{"compound": "Sr2ZrSnO6", "space_group": "Pmm2, #25", "method": "DFT-PBEsol", "E_f [eV/atom]": -2.8}
{"compound": "CuGaSi2O6", "space_group": "R3, #146", "method": "DFT (LDA)", "E_f [eV/atom]": -2.4}
{"compound": "CaIrGeSn", "space_group": "Cmc21, #36", "system": "at 2 GPa", "method": "DFT-PBEsol", "N(E) within ~0.2 eV of EF [states/eV per atom]": 0.369}
{"compound": "rutile SnO2", "space_group": "P42/mnm, #136", "system": "-1.5% biaxial strain in the (100) plane", "experiment": "unstrained SnO2 (rutile, P42/mnm): electron mass 0.24 m_e", "method": "AM05", "electron effective mass m* [m_e]": 0.20}
{"compound": "HfGeO4", "space_group": "I41/a", "method": "TASK", "theoretical lowest direct band-gap energy E_dir [eV]": 5.851}
{"compound": "Ni2Co3Pd2", "space_group": "C2/m, #12", "method": "HSE12s", "N(E) within ~0.2 eV of EF [states/eV per atom]": 0.307, "spin polarization P close to the Fermi level [%]": -35.73, "largest on-site spin moment [μB]": 2.556}
{"compound": "Sr3CaO", "space_group": "Pm-3m, #221", "method": "DFT-r2SCAN", "νH": 0.309}
{"compound": "La2NiCuSi4", "space_group": "Amm2, #38", "system": "+2.4% biaxial strain in the (001) plane", "method": "DFT-r2SCAN", "theoretical electronic band gap [eV]": 0.0}